Simulation summary

| formula | symmetry | case | functional | remark | result |
|---|---|---|---|---|---|
| pristine tungsten (110) substrate | - | F atom (bonded to Mo, and to W of the surface; one of 2 alike) of intact adsorbed MoF6, coverage 0.88 per nm² | r2SCAN on r2SCAN+rVV10 geometries | partly dissociated, with a bond stretched by over 18%; at best metastable, as a reacted form is lower | Bader effective charge of fluorine in the ground state -0.70 e; range (max − min) of F 1s shifts over like atoms in the initial-state approximation 0.06 eV |
| ferroelectric orthorhombic hafnium(IV) oxide | - | Hf vacancy, charge -1, spin 1/2, about C1 symmetry, nucleus: Hf with 7 O at 2.06 to 2.39 Å, 3.23 Å from the atom with the most spin | HSE06 hybrid DFT | the state is in doubt; the electron may be partly the host's own; the isotropic part lacks core polarization | Hf-177 isotropic HFCC -5.01 MHz; dipolar ¹⁷⁷Hf hyperfine coupling constant T (A∥ = a_iso + 2T) -0.12 MHz |
| single-silanol-terminated (101) surface of α-cristobalite SiO2 with a hydroxyl density of 4.9 nm⁻² | - | etch step (*O)3SiCl + H2O(g) → (*O)2SiCl(OH) + *OH (H2O breaking the Si-O back bond), 1.63 nm² cell | rev-vdW-DF2//r2SCAN+rVV10 | not checked against measurements | initial-state adsorption energy E_ad (negative for binding) -0.61 eV; relative energy of the product (separated reactants = 0) -0.04 eV; ΔE_r for the best of the sites examined (separated reactants to product) -0.13 eV |
| splitting of a free RuHCl3 molecule into neutral RuCl3 and H fragments | - | - | PBE0-D3(BJ)//ωB97X-D3(BJ) | not checked against measurements; a ground state's spin is unsure | bond dissociation energy (BDE) at 0 K 2.22 eV |
| half-OH, half-H terminated Si(100)-(2×1) surface (one of each per dimer, every OH on the same side of the row) with Cl in place of 0.8 OH per nm² | - | reaction OH(surface) + 1/2 Cl2(g) → Cl(surface) + 1/2 O2(g) + 1/2 H2(g), 1.18 nm² cell | RPBE//r2SCAN+rVV10 | r2SCAN+rVV10 missed its lab check on metals | mean energy of reaction for building up this coverage from zero 1.27 eV |
| HF adsorbed on Si-terminated CoSi2(111) | - | - | rev-vdW-DF2 | this method missed its lab check on binding energies | free energy of adsorption with harmonic vibrational contributions at 200 °C and 10 Pa 0.70 eV; free energy of adsorption with harmonic vibrational contributions at 300 °C and 10 Pa 0.89 eV; free energy of adsorption with harmonic vibrational contributions at 400 °C and 10 Pa 1.08 eV |
| gas-phase ligand-exchange reaction HfF4 + TiCl4 → HfClF3 + TiCl3F | - | - | ωB97X-D3(BJ) | - | length of the newly formed Hf–Cl bond in the first product 2.34 Å; MBO(Hf–Cl) for the new bond in the first product 1.08; Hf Hirshfeld charge (first product) 0.96 e; distance between the newly bonded Ti and F atoms in the second product 1.73 Å; MBO(Ti–F) for the new bond in the second product 1.03; q_Hirshfeld(Ti) in product 2 0.52 e |
| N on O's site in amorphous InGaZnO4 | - | at an O site originally bonded to Ga at 1.81 Å, Zn at 2.00 Å, In at 2.10 Å | HSE06 hybrid DFT | a learned potential made the glass; not checked against measurements, and a related check on crystals missed; one site in one model | (-/+) transition level above the valence band 1.65 eV |
| gaseous TaCl(NMe2)4 | - | - | PBE0-D3(BJ) | - | total dipole moment 3.71 D; HOMO level -5.91 eV; calculated HOMO-LUMO energy gap 5.12 eV; vibrational zero-point energy 863.6 kJ mol⁻¹; standard-state entropy at 298 K 648 J/(mol K); harmonic ν̃ of the most intense IR band 994 1/cm |
| Cu adatom on a free-standing 1T-ZrS2 monolayer with a nearest-neighbour S divacancy across the layer, one vacancy in the top and one in the bottom face | - | - | RPBE on r2SCAN+rVV10 geometries | not checked against measurements; the empty opening is metastable | barrier to cross the sheet from its landing position 0.99 eV |
| Sr-Ge co-doped wurtzite AlN with 12.5% Sr and 12.5% Ge on the cation sites | - | stress-free, one quasi-random Al36Sr6Ge6N48 cell, single domain | DFT (PBEsol) | the same calculation in r2SCAN+rVV10 missed its lab check | piezoelectric strain coefficient d33 5.9 pm/V; piezoelectric strain coefficient d31 -2.6 pm/V; piezoelectric strain coefficient d15 -4.9 pm/V; d33,f with in-plane substrate clamping, along c 4.24 pm/V |
| metal-ferroelectric-metal stack of (001)-oriented P4mm PbTiO3 and Pt(001) electrodes at zero bias | - | 17 cation planes thick, ending in TiO2, at -1% biaxial strain, fcc Pt strained to fit the film, abrupt single-domain model, planes counted from the interface that the polarization points away from | r2SCAN+rVV10 | not checked against measurements | polar cation–anion offset (out of plane, cation plane no. 13) 0.39 Å; polar cation–anion offset (out of plane, cation plane no. 14) 0.55 Å; polar cation–anion offset (out of plane, cation plane no. 15) 0.40 Å; polar cation–anion offset (out of plane, cation plane no. 16) 0.52 Å; polar cation–anion offset (out of plane, cation plane no. 17) 0.49 Å |
| Nb3Al2N | P4132, No. 213 | r2SCAN structure | DFT (PBEsol) | - | average carrier speed at the Fermi level 2.57 ×10⁵ m/s |
| HfCp(NMe2)3 adsorbed on AlN(0001), with NH2 on three in four of the top Al atoms and NH3 on the rest | - | coverage 1.00 per nm², intact | rev-vdW-DF2//r2SCAN+rVV10 | not checked against measurements; the slab has an unscreened polarization field | adsorption energy E_ads (negative = exothermic) -0.67 eV |
| pristine molybdenum (110) substrate | - | C atom (in C2H2; bonded to H and C, and to 3 Mo of the surface; one of 2 alike) of reacted C2H4 (split into C2H2 (on Mo) and 2 × H (on Mo)), coverage 0.89 per nm² | r2SCAN on r2SCAN+rVV10 geometries | other products may be lower | Bader effective charge of carbon in the ground state -0.71 e; Bader charge on C in the core-hole state, including the charge of the hole -1.34 e; Bader electron gain ΔN of the adsorbate in response to core ionization (overestimates the transferred charge) 0.90 |
| gaseous GeH2Br | - | name: bromogermyl radical | ωB97X-D3(BJ) | - | Ge–H distance (center to ligand) 1.541 Å; germanium–bromine distance 2.298 Å; θ_Br-Ge-H 107 degrees; θ(H–Ge–H) 112 degrees |